TaAlSr₂O₆ (P4/mmm, no. 123) by r²SCAN shifted to the HSE06 gap => zero-frequency electronic refractive index 1.99, ε_inf 3.95, optical constant n at 589 nm 2.03, double refraction at long wavelengths 0.063, Δn(589 nm) 0.071, direct optical absorption onset E_onset at 1 μm⁻¹ 4.78 eV
Cu₂CaTl₃F₉ (P-3m1, no. 164) by r²SCAN => Cu local moment 0.77 μB
AuNi₄La (P-6m2, no. 187) by r²SCAN => G-modulus 51.6 GPa, modulus of elasticity 138 GPa, Poisson's ratio σ 0.34, calculated density 10.2 g/cm³, bulk modulus 139 GPa, elastic anisotropy (universal index) 0.24
Ni₃MgSi₂ (P6/mmm, no. 191) by r²SCAN => spectral position of the reflectivity minimum 750 nm, reflectance R(λ_dip) 57 %
RhGe2Te2Se2 (C2/m) by r²SCAN+rVV10 => optical absorption per unit volume of a small spherical particle in water between 400 and 700 nm 12 μm²/μm³, optical absorption per unit volume of a small spherical particle in water between 700 and 1350 nm 6.1 μm²/μm³
HfCo₂Si (Cmcm, no. 63) by r²SCAN => energy above the convex hull 50 meV/atom, E_coh 5.71 eV/atom, calculated density 10 g/cm³, E_form (SOC) -0.592 eV/atom
Sr₂O₂F₂ (C2/m, no. 12) by r²SCAN shifted to the HSE06 gap => zero-frequency electronic refractive index 1.57, ε_inf 2.48, optical constant n at 589 nm 1.59, double refraction at long wavelengths 0.094, Δn(589 nm) 0.097, constringence 75
Tc₃GaO₁₂ (R3c, no. 161) by HSE => theoretical E_gap 4.8 eV
FeAg₃Br₆ (P2₁, no. 4) by r²SCAN+U+rVV10 => Fe–Br nearest-neighbor distance 2.34 Å, Ag–Br nearest-neighbor distance 2.64 Å
RuLa₃Ge₂ (Pnma, no. 62) by r²SCAN => Ru–Ge nearest-neighbor distance 2.62 Å, La–Ru nearest-neighbor distance 2.63 Å, La–Ge nearest-neighbor distance 3.01 Å
Rh₃Co (Imm2, no. 44) by r²SCAN => net spin moment 0.9 μB per atom
NaVTe2 (C2/m) by r²SCAN+rVV10 => absolute value of the spin moment μ_S at the V site (SOC included) 2.14 μB, total m_s (with SOC) 2.11 μB per formula unit